Calculations on MoW3Se6Te2 in Pmm2, orthorhombic (+1% axial strain in the [001] direction) with PBE+D3(BJ) yield an a-axis lattice constant of 3.331 Å, a unit cell dimension b of 13.06 Å, a cell length c of 5.827 Å, a calculated density of 9.017 g/cm3, an average nearest-neighbour interatomic distance of 2.568 Å and a shortest center-to-vertex distance in the W coordination polyhedron of 2.535 Å. Calculations on Mg2AsCl in R3m, rhombohedral ((0001) in-plane biaxial strain of -1.5%) with DFT (PBEsol) yield an a-axis lattice constant of 4.301 Å, a cell length c of 19.26 Å, a calculated density of 2.567 g/cm3, an average nearest-neighbour interatomic distance of 2.515 Å, a shortest center-to-vertex distance in the Cl coordination polyhedron of 2.645 Å and a d_max from Cl to its first coordination shell of 2.773 Å. Calculations on Nb2CoInS2 in Pm (-1.5% biaxial strain in the (001) plane) with DFT (PBE) yield an a-axis lattice constant of 5.173 Å, a unit cell dimension b of 3.239 Å, a cell length c of 6.192 Å, a calculated density of 7.154 g/cm3, an average nearest-neighbour interatomic distance of 2.339 Å and a shortest center-to-vertex distance in the In coordination polyhedron of 2.565 Å. Calculations on Bi2SrBa3 in Immm, orthorhombic ((010) in-plane biaxial strain of -1.5%) with DFT (PBE) yield an a-axis lattice constant of 5.236 Å, a unit cell dimension b of 5.413 Å, a cell length c of 18.72 Å, a calculated density of 5.743 g/cm3, an average nearest-neighbour interatomic distance of 3.579 Å and a shortest center-to-vertex distance in the Ba coordination polyhedron of 3.548 Å.